Calculated properties

[PBEsol at r²SCAN's lattice] 4H-carborundum, C self-interstitial paired with the C self-interstitial, 4H host, defect with charge 0 and Cs point-group symmetry: bond length C-C (the shortest at the defect) = 1.362 Å